First-principles data

elementary step SiBr₂* → SiBr* + Br* on Si-terminated MoSi₂(101̄1) (hexagonal phase) / rev-vdW-DF2 / Br-Si distance in the transition state (breaking bond): 2.45 Å / magnitude of the transition state's imaginary frequency (rigid slab): 13 cm-1 / net Bader charge on the adsorbate in the transition state: -0.36 e / zero-point correction to the forward barrier: -0.01 eV